Simulation summary

r2SCAN+rVV10 shifted to the HSE06 gap gives monoclinic AsSeS in C2/m a refractive index at long wavelengths of 3.91, an electronic permittivity of 15.3, a refractive index at 589 nm of 5.42, a birefringence at long wavelengths of 1.122, a birefringence at 589 nm of 2.811 and an onset of direct absorption at 1 per μm of 1.24 eV. r2SCAN+rVV10 gives CaPt2Bi2 in P21/m a colour CIELAB (L*) of 75, a colour CIELAB (a*) of 4, a colour CIELAB (b*) of 2 and a colour CIELAB (C*) of 4. r2SCAN+U predicts that Na3NpF7 in Cm has an energy above hull of 32 meV/atom and a density of 4.41 g/cm³. r2SCAN+rVV10 predicts that trigonal TcTlNaCl6 in P-31c has a sizes of spin moments (with spin-orbit coupling, Tc) of 2.05 μB. DFT-r2SCAN predicts that orthorhombic Pd2PrGe in Pnma has a nearest neighbours (Pd–Ge) of 2.55 Å and a nearest neighbours (Pr–Pd) of 3.06 Å. DFT-r2SCAN predicts that tetragonal ZrTl2F6 in P42/mnm has an energy of formation of -3.12 eV per atom. DFT-r2SCAN gives cubic InZnPt in F-43m a volume of 19.6 Å³ per atom. r2SCAN+rVV10 predicts that monoclinic Sn2In2S5 in C2/m has a distance to the next valence band of 1.59 eV. DFT-r2SCAN gives tetragonal Zn4Mg8Ba in I4/mmm an interband ε2 (0.5 eV) of 119, an interband ε2 (0.75 eV) of 79, an interband ε2 (1 eV) of 58, an interband ε2 (1.25 eV) of 51, an interband ε2 (1.5 eV) of 42 and an interband ε2 (2 eV) of 19. DFT-r2SCAN predicts that tetragonal Ga8Cu4Y in I4/mmm has a resistivity times mean free path along worst axis of 14.2 ×10⁻¹⁶ Ω m². DFT-r2SCAN predicts that hexagonal Ce4OS6 in P63mc has a mean Bader charge (Ce) of 2.02 e, a mean Bader charge (O) of -1.29 e and a mean Bader charge (S) of -1.13 e. DFT-r2SCAN gives orthorhombic NiTi4C2 in Cmcm an interband ε2 (0.5 eV) of 51, an interband ε2 (0.75 eV) of 45, an interband ε2 (1 eV) of 35, an interband ε2 (1.25 eV) of 30, an interband ε2 (1.5 eV) of 21 and an interband ε2 (2 eV) of 14. DFT-r2SCAN predicts that triclinic Ga2Zn5Au5 in P-1 has a mean Bader charge (Au) of -0.73 e, a mean Bader charge (Zn) of 0.52 e and a mean Bader charge (Ga) of 0.54 e. DFT-HSE06 gives monoclinic YCa2KBr8 in P2/m a calculated band gap of 5.18 eV. DFT-HSE06 predicts that rhombohedral Sr2FrAtO6 in R3 has a calculated least direct gap of 2.87 eV, a calculated band gap with spin-orbit coupling of 2.82 eV and a calculated least direct gap with spin-orbit coupling of 2.91 eV. DFT-r2SCAN gives rhombohedral Ti8C5 in R-3m a colour CIELAB (L*) of 71, a colour CIELAB (a*) of 0.00, a colour CIELAB (b*) of 1 and a colour CIELAB (C*) of 1. DFT-r2SCAN predicts that Cs2Cd3F8 in C2/m has a mean electron mass of 0.58 electron masses. DFT-r2SCAN predicts that orthorhombic Ag5SbS4Cl2 in Amm2 has a distance to the next valence band of 0.01 eV. r2SCAN + SOC predicts that SrSnF6 in Fm-3m has a valence split off energy of 0.032 eV, a valence spin splitting of 0.00 meV, a valence spin splitting coefficient α of 0.00 eV Å, a conduction spin splitting of 0.00 meV and a conduction spin splitting coefficient α of 0.00 eV Å. r2SCAN+U predicts that BiNiO3 in P21/m has a net moment of 0.00 μB per atom. DFT-r2SCAN gives orthorhombic Ga2PdHf in Cmcm a resistivity times mean free path along worst axis of 24.8 ×10⁻¹⁶ Ω m². DFT-r2SCAN predicts that tetragonal Al3Ag5La2 in P-4m2 has a reflectance (450 nm) of 48 %, a reflectance (550 nm) of 59 %, a reflectance (633 nm) of 67 % and a reflectance (650 nm) of 67 %. r2SCAN+rVV10 gives monoclinic BiTlO2 in C2/c a hole density of states mass of 2.1 m_e, an effective density of valence states at 300 K of 7.6e+19 per cm³ and a distance to the next valence band of 1.03 eV. DFT-r2SCAN predicts that monoclinic Ru3La2B5 in C2 has a permittivity at 633 nm (ε1) of 7.2 and a permittivity at 633 nm (ε2) of 17. r2SCAN+rVV10 gives rhombohedral C3H9In a gap slope with pressure of -16.1 meV/GPa, a calculated gap slope with log volume of 0.15 eV, a calculated least direct gap slope with log volume of -0.05 eV and a hydrostatic bulk modulus of 9.2 GPa. DFT-r2SCAN predicts that hexagonal Ni4CaC in P6/mmm has a mean Bader charge (Ca) of 1.33 e, a mean Bader charge (Ni) of -0.09 e and a mean Bader charge (C) of -0.97 e. r2SCAN+rVV10 gives triclinic C12H14Cu3N16O6 in P-1 a hole mass (at 4° from a) of 1.4 m_e and a hole mass (at 3° from [111]) of 6.5 m_e. r2SCAN+rVV10 gives orthorhombic PtBiTe in Pmn21 a plasma frequency of 4.52 eV, a rms Fermi velocity of 6.28 ×10⁵ m/s, a resistivity times mean free path of 16.2 ×10⁻¹⁶ Ω m², a lowest plasma frequency of 4.24 eV, a highest plasma frequency of 4.95 eV and a resistivity times mean free path along best axis of 13.9 ×10⁻¹⁶ Ω m². DFT-r2SCAN predicts that orthorhombic GaV12As3 in Pmmm has an absorption of a small sphere in water (400 to 700 nm) of 9.7 μm²/μm³ and an absorption of a small sphere in water (700 to 1350 nm) of 3.3 μm²/μm³. DFT-r2SCAN gives orthorhombic Cu3Mg2 in Cmce a mean Bader basin volume (Mg) of 6.7 Å³ and a mean Bader basin volume (Cu) of 21.4 Å³. DFT-r2SCAN gives Sc3RuGa2AlGe2 in Amm2 a bulk modulus of 110 GPa. DFT-r2SCAN predicts that CeGa2Al2 in I4/mmm has a volume of 19.8 Å³ per atom.